Simulation summary

* Al2NP in R-3m, (11-20) surface plane, film 6.3 angstroms in thickness: PBE+D3(BJ) (remark: doubtful) work function 4.28 eV
* rock-salt zirconium mononitride in Fm-3m, (110) surface plane, film 8.1 angstroms in thickness: AM05 work function 2.18 eV; vs expt.: ZrN (Fm-3m): work function = 3.9 eV